When K₃Na₂I₃Br₂ (No. 139) is calculated with r²SCAN+rVV10, the electron effective mass is 0.41 m_e.

When KBiP₂S₇ (No. 14) is calculated with r²SCAN+rVV10, the electron effective mass is 1.40 m_e.

We ran r²SCAN+U on CoAlO₃ (No. 148) and found that its electron effective mass is 2.40 m_e.

We ran r²SCAN+U+rVV10 on MnO₂ (No. 166) and found that its electron effective mass is 1.10 m_e.

When Sm(OH)2F (P21/m) is calculated with DFT-r2SCAN, the electron effective mass is 0.66 m_e.

We ran r²SCAN+U on HoCrO₃ (No. 62) and found that its electron effective mass is 1.40 m_e.

When YbRhF₆ (No. 225) is calculated with DFT-r2SCAN, the electron effective mass is 40.00 m_e.

When CsY₅S₈ (No. 12) is calculated with r²SCAN+rVV10, the electron effective mass is 0.71 m_e.

We ran r²SCAN+rVV10 on RuH2Cl6 (C2/c) and found that its electron effective mass is 8.90 m_e.

We ran r²SCAN+U on Co2GeO4 (Fd-3m) and found that its electron effective mass is 0.39 m_e.

When Sr₃Ga₂O₅Cl₂ (No. 19) is calculated with DFT-r2SCAN, the electron effective mass is 0.41 m_e.

When FeIn₃Ti₂O₁₀ (No. 4) is calculated with r²SCAN+U, the electron effective mass is 0.41 m_e.

We ran r²SCAN+rVV10 on KIBr₄ (No. 140) and found that its electron effective mass is 0.58 m_e.

We ran r²SCAN+rVV10 on C₁₀H₁₀Cl₂N₂O₄ (No. 14) and found that its electron effective mass is 3.00 m_e.

We ran r²SCAN+rVV10 on Rb₂(C₆HO₄Cl₂)₂(C₆H₂O₄Cl₂)·6H₂O (No. 2) and found that its electron effective mass is 9.60 m_e.

When Ac₂O₃ (No. 164) is calculated with DFT-r2SCAN, the electron effective mass is 0.34 m_e.

When RuOF₃ (No. 19) is calculated with DFT-r2SCAN, the electron effective mass is 9.10 m_e.

We ran DFT-r2SCAN on Hf₂Rh₂BiSb (No. 6) and found that its electron effective mass is 1.10 m_e.

When TlPbVO₅ (No. 15) is calculated with DFT-r2SCAN, the electron effective mass is 0.94 m_e.

When NaAcFeH₆ (No. 156) is calculated with DFT-r2SCAN, the electron effective mass is 1.10 m_e.

We ran DFT-r2SCAN on Li₂SrTiS₄ (No. 121) and found that its electron effective mass is 3.00 m_e.

We ran r²SCAN+rVV10 on TaSe₂ (No. 42) and found that its electron effective mass is 1.70 m_e.

When Li4CoPoO6 (C2) is calculated with r²SCAN+U, the electron effective mass is 0.81 m_e.

We ran DFT-r2SCAN on YAgSiS₄ (No. 11) and found that its electron effective mass is 0.71 m_e.